Simulation summary

## one H2O molecule interacting with a free-standing graphene sheet with a ring hexavacancy whose 6 edge atoms are each bonded to one H atom, in the van der Waals well
r2SCAN+rVV10 results
distance of its centre of mass from the sheet's mid-plane: 1.83 Å
lateral distance of its centre of mass from the defect's centre: 0.11 Å
angle between the line from the molecule's O to the mean of its H and the normal that points away from the sheet: 29 degrees
Bader charge of the molecule: 0.01 e
shortest distance from the molecule's O to the sheet's H: 2.48 Å
longest O-H bond length in the molecule: 0.966 Å